Computed values

r²SCAN gives the Cl-F pair (both atoms off-center substitutionals on Ru sites) in ruthenium [P6_3/mmc] (96-site supercell, 2.42 Å apart, on lattice sites 2.65 Å apart, sharing no host neighbours, Cl beside 4 Ru, F beside 2 Ru) a minimum F-Ru distance of 2.07 Å and a F off-site displacement of 0.82 Å. PBEsol on HSE06 geometries predicts that the titanium-oxygen pair (Ti_Hf–O_i) in m-hafnia (charge +1, spin 1/2, about C1 symmetry, nucleus: O with 1 O at 1.36 Å, 1 Ti at 2.10 Å and 2 Hf at 2.35 to 2.37 Å, 1.36 Å from the atom with the most spin) has an isotropic hyperfine parameter a for ¹⁷O of -11.4 MHz, a ¹⁷O anisotropic hfi parameter (A∥ − a)/2 of -35.1 MHz, an oxygen-17 quadrupole coupling constant (QCC) of -13.9 MHz and an integrated spin magnetization in the atom's Voronoi volume of 0.195 electrons. HSE predicts that boron in an interstitial position (B_i) in quartz (silica) [P3_221] (net spin 1 μB at charge 0 and 0 μB at charge -1, in a metastable form at charge 0) (remark: one charge is never the lowest (negative U); such values missed their lab check) has a structural relaxation energy of the q = 0 state from the atomic positions of the q = -1 state of 1.49 eV and a structural relaxation energy of the q = -1 state from the atomic positions of the q = 0 state of 1.99 eV. r²SCAN predicts that an O atom (bonded to 2 In, 1 Ga and 1 Zn; 2.67 Å from the defect) at interstitial H (charge -1; as a hydroxyl; nearest metals Ga at 2.1 Å, Ga at 2.3 Å, In at 2.4 Å, Zn at 2.7 Å and Zn at 3.2 Å) in In-Ga-Zn oxide (amorphous, 2:3:1 metal atomic ratio) (remark: such values missed their lab check; a learned potential made the glass; the structure isn't a minimum in HSE06; metals trap two of the electrons, and in HSE06 such forms are almost never as stable as charge +1) has a nuclear quadrupole coupling constant C_Q of ¹⁷O of 3.43 MHz and an asymmetry ηQ of the quadrupole coupling tensor of 0.63. transition-state theory on r²SCAN+rVV10 gives the reaction Si-O + HBr → Si-Br + H-O of one molecule with one Si-O bond in Si40O40N18C10H14 model of amorphous SiOCN with 11 at.% hydrogen (at one 1.63 Å bond picked for a low transition state, with the attacked Si bonded to 4 O, and the leaving O to 2 Si at an angle of 144° to the bond) (remark: not checked against measurements; the glass is a bond-switching model; rough, as the saddle's unstable mode wasn't resolved; no tunnelling or back reaction) a log₁₀ A (pre-exponential factor A in s⁻¹, with zero-point correction, 900 °C) of 11.2. HSE06 on r²SCAN geometries predicts that a metal with a share of the trapped electrons at an O vacancy holding one H (charge -1; with two electrons trapped on metals) in a-InGaZnO4 (cooling rate 270 K/ps) (remark: such values missed their lab check; a learned potential made the glass; most sites may ionize in a larger cell; most sites include a lasting rearrangement of the glass; most sites are probably less stable than at charge +1) has an absolute ⁶⁷Zn C_Q (mean of 11 sites where that metal is Zn) of 23.4 MHz, a smallest absolute ⁶⁷Zn NQCC (C_Q) of 11 sites with Zn in that position of 15.0 MHz, a ⁶⁷Zn NMR quadrupolar coupling magnitude abs(C_Q), highest of 11 Zn sites of 44.3 MHz and a ⁶⁷Zn NQCC (C_Q) magnitude scatter (1σ, N = 11 Zn sites) of 9.2 MHz. DD-PBE0 on HSE06 geometries predicts that the aluminum-titanium pair (AlZr–TiHf) in ordered Hf0.5Zr0.5O2 [Pc] (polar orthorhombic phase, Hf and Zr in alternate (001) planes, charge -2, spin 1/2, about C1 symmetry, nucleus: O with 1 Ti at 2.11 Å, 2 Zr at 2.15 to 2.31 Å and 1 Hf at 2.18 Å, 2.11 Å from the atom with the most spin) has an isotropic hyperfine parameter a for ¹⁷O of 2.59 MHz, a ¹⁷O anisotropic hfi parameter (A∥ − a)/2 of -1.91 MHz, an oxygen-17 quadrupole coupling constant (QCC) of -1.05 MHz and an integrated spin magnetization in the atom's Voronoi volume of 0.016 electrons. r²SCAN+rVV10 predicts that the band of the skeletal bend at N bonded to two Al and two C (mixed with the symmetric Al-N stretch of N bonded to two Al and two C; one mode per cell) at the reacting site after the step SiMe3* → SiMe2* + Me* (earlier: SiMe3(NMe2) dissociates at its bond to NMe2) on Al(111) (clean) (1.1 nm² cell) (remark: not checked against measurements; the product may have lower forms) has an infrared intensity per cell for polarization perpendicular to the surface of 2.6 km/mol. HSE06 on r²SCAN geometries gives a Ga atom (neighbours O at 1.83, 1.85 and 1.89 Å; H at 1.65 Å; nearest metal Ga at 3.19 Å; 1.64 Å from the defect) at an O vacancy holding one H (charge +1; as H on metal; the missing O was bonded to 1 In and 2 Ga; nearest metals Ga at 1.6 Å, In at 2.2 Å, Ga at 2.8 Å, In at 3.4 Å and Ga at 3.6 Å) in amorphous indium-gallium oxide (1:1 In:Ga) (remark: such values missed their lab check; a learned potential made the glass; includes a lasting rearrangement of the glass) a ⁷¹Ga C_Q of 12.9 MHz and an asymmetry ηQ of the quadrupole coupling tensor of 0.27. PBEsol ΔSCF on r²SCAN+rVV10 geometries gives a surface O atom (bonded to H and Si, and to Zr of the adsorbate; 0.1 Å below the adsorbate-free surface's top heavy atom; one of 2 alike) beside reacted ZrCl4 (split into Cl3Zr (on O) and Cl (with no bond to the surface)) on Si(111), with one OH on each top Si atom (coverage 0.87 per nm²) (remark: its lab check passed, but had no case like this; an idealized termination; other products may be lower) an O 1s core ionization energy (relative to the vacuum level of the surface with no adsorbate, calibrated using one experimental peak) of 537.24 eV. LDA gives the anatase polymorph of TiO2 with 1 Zn and 2 Sb incorporated substitutionally at Ti sites for every 16 formula units (lowest arrangement found, stress-free, space group C2, the ideal anatase cell's axes a ≤ b, single domain at 0 K and fixed strain) (remark: the same calculation in r2SCAN+rVV10 missed its lab check) an orientationally averaged static dielectric constant of 34.9, an a-axis static dielectric constant of 41.1, a static permittivity in the b direction of 41.1 and a static permittivity parallel to the c axis of 22.6. PBEsol ΔSCF on r²SCAN+rVV10 geometries predicts that a Si atom (in ClH2Si; bonded to 2 H and Cl, and to F of the surface) of reacted SiH2Cl2 (split into ClFH2Si (with F from the slab, with no bond to the surface) and Cl (on Zn)) on fluorinated wurtzite ZnO(10-10), with 11.9 F per nm² (coverage 0.75 per nm²) (remark: its lab check passed, but had no case like this; the surface is metastable, as it has a lower form; other products may be lower) has a Si 2p3/2 core ionization energy (relative to the vacuum level of the surface with no adsorbate, calibrated using one experimental peak) of 108.65 eV. HSE06 (partly with r²SCAN force constants) + T-matrix predicts that yttrium at a substitutional site (YC) in carbon [Fd-3m] (charge -1) (remark: not checked against measurements; from a small supercell, whose images affect the defect strongly) has a frequency of the lowest phonon-scattering resonance, sharp or broad, determined from scattering phase shifts of 3.7 THz. optB88-vdW//rev-vdW-DF2 gives the reaction AlH3(N(CH3)3)* → AlH2(N(CH3)3)* + H* on Ir(111) precovered with 3.1 acac per nm² (1.61 nm² cell, acac: acetylacetonate) (remark: the same calculation in rev-vdW-DF2 missed its lab check on clean surfaces' barriers; the layer has a lower arrangement that the search missed; the layer rearranges into a higher form than its reference, and a lower one may exist; the search may have missed a lower arrangement of the layer; the clean surface's cell may differ in width) a TS energy shift, covered minus clean surface, gas-referenced of 1.11 eV. r²SCAN+rVV10 gives a shorted capacitor of polar (Pca21) Hf0.5Zr0.5O2 (001) between W(110) electrodes (8 cation planes thick, ordered alloy, bcc W strained to fit the film, abrupt single-domain model, polarization counted from cubic fluorite, with Sr in place of all the outermost cations and 1 O removed for each outermost cation at its top interface, polarized away from the top interface) (remark: not checked against measurements) an out-of-plane polarization Pz of the film's central structure, evaluated at zero field with cubic fluorite as the reference of 63.1 μC/cm2, an electric displacement D at the film center of 65.9 μC/cm2, a through-thickness strain in the middle of the film relative to bulk strained to the same in-plane lattice of -0.3 % and an avg. out-of-plane polar cation–anion offset (bulk) of 0.29 Å. HSE predicts that sodium at the aluminum position (NaAl) in wurtzite aluminum nitride (net spin 2 μB at charge 0 and 1 μB at charge -1, in a metastable form at charge -1) (remark: such energies were too low in their lab check) has a vertical emission energy for radiative capture of an electron by the defect in charge state 0 of 3.55 eV, a vertical defect-to-conduction-band transition energy, initial charge -1 of 4.82 eV, a vertical PL energy, valence band hole captured by the defect at q = -1 of 0.77 eV and a vertical photoionisation energy for hole release from charge state 0 of 2.05 eV. LAK on r²SCAN geometries gives an O atom (bonded to 2 In and 2 Zn; 2.19 Å from the defect) at an O vacancy (charge +2; the missing O was bonded to 1 In and 4 Zn; nearest metals Zn at 2.0 Å, Zn at 2.1 Å, Zn at 2.3 Å, In at 2.4 Å and Zn at 3.0 Å) in amorphous indium-zinc oxide (1:3 In:Zn) (remark: such values missed their lab check; a learned potential made the glass; includes a lasting rearrangement of the glass) a nuclear quadrupole coupling constant C_Q of ¹⁷O of 1.36 MHz. PBEsol ΔSCF on HSE06 geometries gives an O atom (bonded to 3 Hf at 2.00 to 2.21 Å; 3.5 Å from the defect's centre; 4.4 Å into the amorphous Hf0.5Zr0.5O2 from the interface) at interstitial H (charge -1; 3.0 Å into the amorphous Hf0.5Zr0.5O2 from the interface) in a stack of amorphous Hf0.5Zr0.5O2 film on amorphous SiO2 (remark: atoms' shifts narrowly missed their lab check; one small model of the interface) an O 1s binding energy shift relative to the average inside the defect-free amorphous Hf0.5Zr0.5O2 of -0.45 eV, an initial-state part of ΔEB(O 1s) w.r.t. the mean EB of interior sites in amorphous Hf0.5Zr0.5O2 with the defect absent of -0.56 eV and a final-state relaxation component of the oxygen 1s photoemission shift from the average line inside the amorphous Hf0.5Zr0.5O2 before the defect is introduced of 0.11 eV. HSE06 ΔSCF on r²SCAN+rVV10 geometries gives a C atom (bonded to H, O and C, and to N of the surface) of intact adsorbed MeCHO on a-Si2N2O whose surface holds 1.7 NH2, 3.4 OH and 3.4 NH per nm² (coverage 0.85 per nm²) (remark: not checked against measurements; one small patch, and a learned potential made the glass; the surface is metastable, as it has a lower form; at best metastable, as a reacted form is lower) a core-level C 1s binding-energy shift (relative to C bonded to H, O and C in gaseous MeCHO) of -1.39 eV. DD-r²SCAN predicts that Mg on Si's site next to a vacancy of Si in 4H-SiC [P63mc] (on the quasi-cubic site of Si and the quasi-cubic site of Si, net spin 1 μB at charge +1 and 0 μB at charge 0) (remark: the spin is unsure; may be a broken-symmetry spin state; the same atoms are lower as another defect; such barriers missed their lab check, and real ones can be far lower) has a hole capture barrier Eb (classical, CCD, initial charge state q = 0) of 0.03 eV and a non-radiative hole-capture barrier by Marcus theory, starting from charge state 0 of 0.01 eV. PBEsol ΔSCF on HSE06 geometries predicts that a Si atom (bonded to 3 C at 1.90 to 1.91 Å and 1 Si at 2.59 Å; 2.8 Å from the defect's centre; 0.5 Å into the 4H-SiC from the interface at the Si face (0001) of 4H-SiC) at an O vacancy with added 2 H (charge +2; 1.2 Å into the amorphous SiO2 from the interface at the Si face (0001) of 4H-SiC) in a stack of SiO2/4H-SiC (polar faces) (remark: atoms' shifts narrowly missed their lab check; one small model of the interface; the passivant doesn't stay bonded at the defect; the frozen core made Si's shifts 12% too large in test molecules) has a Si 2p XPS peak shift toward higher binding energy relative to the mean line inside defect-free 4H-SiC of 1.14 eV, a Si 2p core-level shift in the initial-state approximation, relative to the average for atoms inside the 4H-SiC in the absence of the defect of 1.22 eV and a final-state shift ΔE_final(Si 2p) vs. the mean line inside defect-free 4H-SiC of -0.08 eV. LAK on r²SCAN geometries gives S-doped GaSb (F-43m, 5.5×10²⁰ cm⁻³, 3.12% of Sb sites substituted) (periodic array of neutral dopants, at the undoped r2SCAN+rVV10 lattice, no spin-orbit coupling) (remark: not checked against measurements) a shift of the valence band maximum on doping, referenced to the host atomic cores of -0.083 eV, an unfolded weight at the valence band edge Ev of 95 %, a percentage contribution of sulfur to the valence band maximum (VBM) of 1.0 %, a doping-induced conduction band edge shift (aligned at the host cores) of -0.178 eV, a Bloch spectral weight of the CB edge of 94 % and a S character of the CBM of 2.3 %. RPBE//rev-vdW-DF2 predicts that SiH3CH3* → SiH2CH3* + H* on Co/Si-terminated CoSi(100) with 1.9 Cp/nm² preadsorbed (1.56 nm² cell) (remark: not checked against measurements; it may split as it lands) has a reaction energy at infinite separation of the adsorbed species of -0.17 eV. harmonic transition-state theory on r²SCAN+rVV10//rev-vdW-DF2 gives the reaction Rh(EtCp)(CO)2* → Rh(CO)2* + (EtCp)* on Rh(111) precovered with 5.7 NH per nm² (1.57 nm² cell) (remark: the same calculation in rev-vdW-DF2 missed its lab check on clean surfaces' barriers; DFT didn't follow the whole path; the slab's lower magnetic state isn't used; may be too fast, as any rise to the separated fragments isn't counted) a log10 of the forward rate constant in s⁻¹ at 200 °C of -2.3, a log10 of the forward rate constant in s⁻¹ at 300 °C of 0.3, a log10 of the forward rate constant in s⁻¹ at 400 °C of 2.1 and a log10 of the unblocked reaction probability per gas-surface encounter at 300 °C (no blocking by the layer) of 0.0. r²SCAN+rVV10//rev-vdW-DF2 gives the decomposition Mo((CH3)3CN)2(N(CH3)2)2(a) → Mo(CH3C(CH2)(CH3)N)((CH3)3CN)(N(CH3)2)2(a) + H(a) on pre-covered Mo(321), 5.4 CH3 nm⁻² (1.67 nm² cell) (remark: the same calculation in rev-vdW-DF2 missed its lab check on clean surfaces' barriers; the layer rearranges into a higher form than its reference, and a lower one may exist; the search may have missed a lower arrangement of the layer) a transition-state energy referenced to the vapor-phase reactant of -1.74 eV and a TS energy shift, covered minus clean surface, gas-referenced of 2.99 eV. r²SCAN+rVV10 predicts that the etch step (*Ge)(*GeH)GeF2 + F2(g) → (*GeH)GeF3 + *GeF (F2 breaking the Ge-Ge back bond; once the site has reacted with 1 HF) on Ge(110), with one H on each top Ge atom (1.36 nm² cell) (remark: its k-points omit Γ, so the gap may be too wide) has a vacuum-aligned HOMO level of the starting slab of -5.24 eV, a slab LUMO energy vs. vacuum before the reaction step of -3.19 eV, an E_HOMO − E_vac of the slab (after the step, any gaseous product desorbed) of -5.92 eV and a lowest unoccupied energy level of the slab relative to vacuum after the reaction step and removal of any gaseous product of -3.83 eV. G0W0@ωB97X-D3(BJ)//ωB97X-D3(BJ) predicts that gaseous SiF4(thf) (name: tetrafluoro(tetrahydrofuran)silicon) (remark: not checked against measurements) has a binding energy of occupied level 17 counted down from the HOMO, degenerate levels counted once of 20.1 eV, a binding energy of occupied level 18 counted down from the HOMO, degenerate levels counted once of 20.4 eV, a binding energy of occupied level 19 counted down from the HOMO, degenerate levels counted once of 20.9 eV, a binding energy of occupied level 20 counted down from the HOMO, degenerate levels counted once of 24.6 eV, a binding energy of occupied level 21 counted down from the HOMO, degenerate levels counted once of 25.6 eV and a binding energy of occupied level 22 counted down from the HOMO, degenerate levels counted once of 32.9 eV. r²SCAN+rVV10 gives a top Al atom (originally bonded to 6 F) carrying 1 NH3 on sixfold-coordinated site on the α-AlF3 (01-12) surface (1.92 nm² cell) (remark: a state may be metastable) a q_Bader(Al) of 2.64 e, a combined Bader charge of the ligands of 0.06 e, an outward displacement of the Al atom of -0.08 Å, a shortest Al–surface bond length of 1.77 Å and a no. of Al-surface bonds left of 5. PBEsol (partly with r²SCAN force constants) + T-matrix gives carbon at the aluminum position (CAl) in α-aluminum oxide [R-3c] (charge -1) (remark: not checked against measurements; the defect's scattering is probably a little low; a charged defect's resonance can depend on the cell's size) a frequency of the lowest phonon-scattering resonance, sharp or broad, determined from scattering phase shifts of 6.2 THz. transition-state theory with Eckart tunneling on PW6B95-D3(BJ)//ωB97X-D3(BJ) predicts that the gas-phase protolysis MoO2(acac)2 + HN(CH3)2 → MoO2(N(CH3)2)(acac) + Hacac (Hacac: acetylacetone (enol), acac: acetylacetonate) (remark: the same calculation in ωB97M-V missed its lab check on rates) has a log10 rate constant (cm3 molecule-1 s-1, 100 °C, high-P limit) of -17.8, a log10 rate constant (cm3 molecule-1 s-1, 200 °C, high-P limit) of -17.3, a log10 rate constant (cm3 molecule-1 s-1, 300 °C, high-P limit) of -16.9 and a log10 rate constant (cm3 molecule-1 s-1, 400 °C, high-P limit) of -16.6. LAK on r²SCAN geometries predicts that a Ga atom (bonded to 5 O at 1.87 to 1.99 Å) in amorphous In-Ga-Zn oxide (In:Ga:Zn = 1:4:1) (defect-free, quenched sample 6) (remark: such values missed their lab check; a learned potential made the glass) has a ⁷¹Ga C_Q of -7.6 MHz. ωB97M-V/SMD//B3LYP-D4 predicts that the reaction of the HF2⁻ anion with SiF3–OSiF3 (model compound for SiO2) that cleaves the Si–O linkage in water (3 further explicit waters, etchant at 1 mol/L, associative path) (remark: this method missed its lab check; rough, as its top isn't a saddle) has a maximum Gibbs energy rise from the reactants or any minimum to a later transition state at 25 °C of 21.1 kJ/mol, a decadic logarithm of the Eyring–Polanyi rate per bond in s⁻¹ at 25 °C with etchant at 1 mol dm⁻³ of 9.1 and a base-10 logarithm of the second-order rate constant per bond in L/(mol·s) from the Eyring equation at 25 °C and infinite dilution of 9.1.